Calculated properties

According to r2SCAN+rVV10, an interfacial Si dangling bond (O₂Si back-bonds) at the Si(111)/SiO2 interface (1.4 Å into the amorphous SiO2 from interface 1, total charge 0, reaction: Si• + HCl → Si-Cl + H) (remark: one path at one site in one model; the released atom ends up bonded, not free; more than one step, with one saddle converged; not checked against measurements) has an ETS − E(DB⁰) − E(HCl, gas) of 0.17 eV. At the r2SCAN+rVV10 level, a near-interface Ga dangling bond backed by three N, SiO2 on the polar faces of Al0.25Ga0.75N (0.6 Å into the Al0.25Ga0.75N from interface 1, the metal face, (0001), of Al0.25Ga0.75N against SiO2, total charge 0, reaction: among the atoms of Ga• + HCl, a step that breaks Ga-Cl, Ga-H, Ga-O and Cl-H and forms Al-Cl and O-H) (remark: one path at one site in one model; a more direct path may be much lower; may include a change elsewhere in the stack; not checked against measurements) shows an ETS − E(DB⁰) − E(HCl, gas) of -0.63 eV. At the HISS level, a Ge dangling bond with mixed back-bonding (two Si, one Ge) near SiO2-covered relaxed Si0.75Ge0.25(001) (0.9 Å into the Si0.75Ge0.25 from interface 1, total charge 0, reaction: Ge• + HCl → Ge-Cl + H) (remark: one path at one site in one model; the released atom ends up bonded, not free; an end point may not be fully relaxed; more than one step, with one saddle converged; not checked against measurements) shows an ETS − E(DB⁰) − E(HCl, gas) of 1.46 eV.